Calculated properties

PbSn4Se5 [I4/mmm] / PET-OMat-S (machine-learned potential) (remark: without LO-TO splitting) / highest zone-center phonon 140 cm⁻¹
Ag4BrClI2 [I4mm] / MACE-MPA-0+D3(BJ) (machine-learned potential) (remark: doubtful: it relaxed to a cell whose proportions differ from the given one's by over 8%) / volume 27.5 Å³ per atom
ordered ZrSn0.5Ge0.5O4 [I-42m] / revPBE / hole mass (harmonic mean over directions) 2.189 m_e
ordered Hf0.25Ti0.75O2 [Cm], N_O defect (site 2 of 8), x_N = 6.25% / DFT (PBEsol) / lattice constant a 12.60 Å / lattice constant b 3.836 Å / lattice constant c 8.766 Å / mean distance from the doped site to its 2 nearest neighbours 1.919 Å / change in volume per atom 0.695 %
BiSi2NbO8(100) slab [I-4m2], 10.2 Å slab / DFT (PBEsol) / surface energy 0.47 J/m²
ruthenium metal, (10-10) film, approximately 12 Å thick, with Ir on the outermost Ru sites / DFT (PBE) / work function 5.30 eV
sodium bismuth disulfide [I41/amd] / DFT-LDA / formation energy -0.83 eV per atom
Ti3Co2NiSi3 [Amm2] / RPBE / calculated band gap 0.00 eV